Calculated properties

With SG4, we obtain for Ge substituting for Nb in NbB2 in P-3m1 (1 in 18) an electronic density of states near the Fermi level (within about 0.4 eV) of 0.330 states/eV per atom.